* LuCuO2 (space group R-3m, No. 166), pressurized to 1.5 GPa: HSE06 hybrid DFT calculated bandgap 3.92 eV